Computed values

DFT-PBEsol gives the (11-20) facet of TiCo₂Al₂ intermetallic in No. 160 (film 5.5 angstroms in thickness) (remark: doubtful: the cells may differ in a second way, such as a distortion that only some of them made, so their differences needn't come from the stated change) a specific surface energy of 1.7 J m⁻².

DFT (LDA) predicts that a neutral H interstitial in Au5Ag in Amm2 (36-atom cell, Ag-rich) (remark: doubtful: it includes the strain energy of another functional's geometry) has a ΔEf of 0.1 eV.

DFT-PBEsol gives Cd substituting for In in InNbO4 in C2/m (1 in 6) a calculated width of the largest electronic gap close to EF of 3.529 eV and a calculated electronic gap between occupied and empty levels of 0.000 eV.

DFT-PBEsol gives La₄Ni₅PtMn₂Si₈ in No. 121 an E_f of -0.8 eV/atom.

DFT-PBEsol predicts that Zr2ScIr6Co3 in C2/m has a near-Fermi-level density of states (DOS, window half-width ≈ 0.4 eV) of 1.082 states/eV per atom, a spin polarisation in the vicinity of the Fermi level of -9.14 %, a GH of 126.9 GPa, a Hill Young's modulus EH of 326.4 GPa, an ω_max(Γ) of the simulation cell of 293.2 cm-1 and a maximum site-projected spin moment of 0.280 μB.

DFT-PBEsol gives Sc₄Ru₃Co intermetallic in No. 139 a lowest q = 0 optical phonon frequency ν_opt (minus sign if imaginary) of 132.8 cm-1.

HISS predicts that a Rb₃BAs₂(110) slab in No. 15 (film 19.5 angstroms in thickness) has a conduction band minimum below the vacuum level of 1.3 eV.

BEEF-vdW predicts that a substitutional Bi impurity at the As site in Co₄AsSb₃ in No. 25 (1 out of 4) has a near-Fermi-level density of states (DOS, window half-width ≈ 0.4 eV) of 0.726 states/eV per atom.

DFT (LDA) predicts that a substitutional Mg impurity at the Ta site in 2Ha-tantalum(IV) selenide (1 out of 8) (remark: doubtful: it includes the strain energy of another functional's geometry) has an energy of substitution of 1.7 eV.

DFT-r2SCAN gives a neutral vacant Al site (site 1 of 2) in Ba₂Al₃ intermetallic in No. 2 (30-atom simulation cell) a mean outward relaxation of the nearest neighbours around the defect of -0.086 Å and a largest atomic shift in the host crystal of 0.351 Å.

GW (G₀W₀@r2SCAN) predicts that SnSi₅Ge₆ in No. 3 has a calculated width of the largest electronic gap close to EF of 0.940 eV and a calculated electronic gap between occupied and empty levels of 0.940 eV.

DFT-r2SCAN predicts that a Hf₆C₃N₂O(100) slab in No. 12 (film 20.5 angstroms in thickness) has a specific surface energy of 2.1 J m⁻².